{"formula": "TbBr", "sg": "R-3m, #166", "xc": "r²SCAN+rVV10", "mean Bader basin volume (Tb) [Å³]": 26.9, "mean Bader basin volume (Br) [Å³]": 33.8}
{"formula": "Na2NdBiS4", "sg": "P2/m, #10", "xc": "r2SCAN", "volume [Å³ per atom]": 24.2}